Simulation summary

SevenNet-l3i5 (machine-learned potential) gives FeP2Ru (space group Imm2) (remark: doubtful: it relaxed to a cell whose proportions differ from the given one's by over 8%) a formation enthalpy of -0.39 eV per atom.

WC predicts that AlCoGe (space group P4/nmm) has a computed VBM–CBM gap of 0.00 eV.

PET-OMat-S (machine-learned potential) gives Cu2InNi2Y (space group P-4m2) (superlattice with a 2 + 2 repeat) a formation enthalpy of -0.32 eV per atom.

HSEsol gives CoNiSi2 (space group P21/m) (superlattice with a 1 + 1 repeat) a computed VBM–CBM gap of 0.00 eV.

HSE06 hybrid DFT predicts that IO2SrY (space group I4mm) has a formation enthalpy of -2.94 eV per atom.

DFT (PBEsol) predicts that C2CsN2Rb (space group Pm) (superlattice with a 1 + 1 repeat) has a volume of 22.8 Å3/atom.

PBEsol+DMFT predicts that AlCo2GaMn2Pt2 (space group Pmn21) (superlattice with a 2 + 2 repeat) has a largest paramagnetic-state d-shell local moment at long times of 3.672 μB and a largest instantaneous d-electron local moment of 3.809 μB.

SG4 gives Sn3Ge3S2Se2Te2 (space group Pmm2) (1 + 1 superlattice) a formation enthalpy of -0.24 eV per atom.

SevenNet-0 (machine-learned potential) gives Mo2NiPt (space group Pmm2) (1 + 1 superlattice) a frequency of the highest optical mode at Γ in the computed cell of 200.9 cm^-1.

r2SCAN+rVV10 gives Cs2NiPdSe4Tl2 (space group Pmn21) (superlattice with a 2 + 2 repeat) an electron effective mass m* of 0.59 m0.

r2SCAN+rVV10 predicts that a sheet of Ni3GeTe2 (two layers, parallel, Te over Ge) has a density of states within about 0.2 eV of the Fermi energy of 0.530 states/eV per atom and a bilayer binding energy of 0.459 J m-2.

DFT (PBEsol) gives Ba3STe2 (space group P-3m1) a formation enthalpy of -1.86 eV per atom.

r2SCAN meta-GGA gives NbRu2Ti (space group P4/mmm) a volume of 15.1 Å3/atom.

DFT-LDA predicts that P4Sc2Ti3Zr3 (space group Pmm2) (superlattice with a 1 + 1 repeat) (remark: doubtful: it includes the strain energy of another functional's geometry) has a formation enthalpy of -1.14 eV per atom.

DFT-LDA predicts that BeCaHSb (space group P3m1) has a computed VBM–CBM gap of 1.31 eV.

HSE06 hybrid DFT gives TaPd (space group P4/nmm) a volume of 16.3 Å3/atom.

r2SCAN meta-GGA gives BCW4 (space group P2/c) (superlattice with a 1 + 1 repeat) a density of states within about 0.4 eV of the Fermi energy of 0.419 states/eV per atom.

DFT (PBEsol) predicts that BrClH2O2PbSr (space group P3m1) (superlattice with a 2 + 2 repeat) has a photon energy at which the absorption coefficient reaches 10 μm⁻¹ of 3.775 eV, a spectral reflectance at 589 nm of 13.40 %, a refractive index n (λ = 589 nm) of 2.155, an extinction coefficient at 589 nm of 0.000, a refractive index n (λ = 193 nm) of 2.171 and an extinction coefficient at 193 nm of 1.093.

PET-OMAD-S (machine-learned potential) predicts that C2MgN4Zn (space group R-3m) (superlattice with a 1 + 1 repeat) has a bulk modulus of 111 GPa.

PET-OMat-S (machine-learned potential) gives AlPt2 (space group I4/mmm) an elastic stiffness constant C44 of 65.87 GPa, a ν_H of 0.351, a longitudinal sound velocity v_l (polycrystalline) of 4.298 km/s, a S-wave velocity of the polycrystalline material of 2.057 km/s and an elastic Debye temperature θ_D of 279.8 K.

DFT-LDA predicts that a sheet of GaInSe2 (two monolayers stacked with a 180° twist, selenium above selenium) has a bilayer binding energy of 0.072 J m-2.

AM05 predicts that CrVW6 (space group Pmmn) (superlattice with a 2 + 2 repeat) (remark: doubtful: it includes the strain energy of another functional's geometry) has a formation enthalpy of 0.00 eV per atom.

DFT (PBEsol) gives CaGe2N2Sr (space group P21/m) (superlattice with a 2 + 2 repeat) a bulk modulus of 80 GPa.

DFT (PBEsol) predicts that Pd3Pt3Ti2 (space group R-3m) (superlattice with a 1 + 1 repeat) (remark: doubtful: the average over energy may be far from the value at the Fermi level itself, and can even change the other way) has a density of states within about 0.4 eV of the Fermi energy of 0.699 states/eV per atom.